With BEEF-vdW, we obtain for monoclinic Ge4Sn2Te3Se3 (C2/m) (remark: doubtful) an electron effective mass of 0.12 m_e.

With PBEsol, we obtain for monoclinic LaHO2 (P2_1/m) an electron effective mass of 0.53 m_e.

Calculations on orthorhombic GeSiCSn (I2_12_12_1) (-1% strain applied along the [010] axis) with r2SCAN yield an electron effective mass of 0.33 m_e.

With HSE06, we obtain for Mg2HfZrN4 (P2/m) (+2% biaxial strain in the (001) plane) an electron effective mass of 0.37 m_e.